First-principles data

At the r²SCAN+rVV10 level, BiSbPo (P3m1) shows a density of 8.63 g/cm³, an energy above competing phases of 21 meV/atom, a cohesive energy of 2.67 eV/atom and a states at Fermi level of 0.04 per eV per atom.